Computed values

| formula | method | remark | ΔE_elec of reaction [eV] | Gibbs free energy change at 200 °C for gaseous reactants and products each at 1 bar [eV] | Gibbs free energy change at 300 °C for gaseous reactants and products each at 1 bar [eV] | Gibbs free energy change at 400 °C for gaseous reactants and products each at 1 bar [eV] |
|---|---|---|---|---|---|---|
| reaction Ru(C2H5)Cp(CO)2(g) + 19 O3(g) → Ru(s) + 7 CO2(g) + 2 CO(g) + 19 O2(g) + 5 H2O(g) | rev-vdW-DF2 | this method missed its lab check, putting depositions too far uphill | -62.83 | -71.54 | -73.41 | -75.23 |
| reaction NbH3Cp2(g) + 2 SiCl4(g) + 23/6 H2(g) → NbSi2(s) + CpH(g) + 5/3 CH3CCH(g) + 8 HCl(g) | RPBE//rev-vdW-DF2 | this method missed its lab check, putting depositions too far uphill | 6.46 | 3.29 | 2.61 | 1.95 |
| the reaction Ni(CH2CHCH2)Cp(g) + Si2H6(g) → NiSi2(s) + 4 C2H2(g) + 4 H2(g) | r2SCAN+rVV10//rev-vdW-DF2 | this method missed its lab check, putting depositions too far uphill | 7.17 | 2.68 | 1.88 | 1.06 |
| reaction 1/2 [RhCl(CO)2]2(g) + 1/10 Si2H6(g) → Rh(s) + 1/5 SiCl2(g) + 2 CO(g) + 3/5 HCl(g) | RPBE//rev-vdW-DF2 | this method missed its lab check, putting depositions too far uphill | 1.64 | 0.04 | -0.27 | -0.57 |